DFT results

oxygen vacancy (V_O) close to the interface between amorphous SiO2 and amorphous InGaZnO4, 6.4 Å into the amorphous InGaZnO4 from interface 1
functional: TASK
remark: one site in one model; shallow levels aren't counted; a nearby site is lower; a lower state of another sort isn't counted; a lower structure may be missing
q(E_F = E_VBM), a-InGaZnO4: 2 e
stable charge q with the Fermi energy at the amorphous InGaZnO4 conduction-band edge: 0.00 e

O vacancy with added H near the amorphous HfO2/amorphous InGaZnO4 interface, 0.0 Å into the amorphous HfO2 from interface 1
functional: HISS
remark: one site in one model; shallow levels aren't counted; the passivant doesn't stay bonded at the defect; includes a wider rearrangement of the stack; its depth differs with its charge
q(E_F = E_VBM), a-InGaZnO4: 3 e
stable charge q with the Fermi energy at the amorphous InGaZnO4 conduction-band edge: 1 e

O vacancy with added S near the amorphous Al2O3/amorphous InGaZnO4 interface, 0.6 Å into the amorphous Al2O3 from interface 1
functional: HSE06 hybrid DFT
remark: one site in one model; shallow levels aren't counted; includes a wider rearrangement of the stack; its depth differs with its charge
q(E_F = E_VBM), a-InGaZnO4: 4 e
stable charge q with the Fermi energy at the amorphous InGaZnO4 conduction-band edge: 0.00 e